First-principles data

formula & space group & theory & crystal density [g/cm^3] & signed distance to the hull of all other phases (positive above) [meV/atom] & cohesive energy E_c [eV atom⁻¹] & density of states at the Fermi level [per eV per atom] \\
\hline
ordered FeSn0.5Ge0.5 & P-3m1, No. 164 & r2SCAN meta-GGA & 6.52 & 64 & 4.10 & 0.35 \\